We ran r2SCAN on O_F (3-fold site) in beta2-Na2ThF6 (1 in every 18 substituted) and found that its net spin magnetisation per cell is 1 μB and its max. atomic spin moment m_s is 0.902 μB.
When orthorhombic Mg3Gd2Ni2(1 1 0) surface (space group Cmmm, orthorhombic) (thickness t = 11.4 Å) is calculated with HSE06, the work function is 3.4 eV.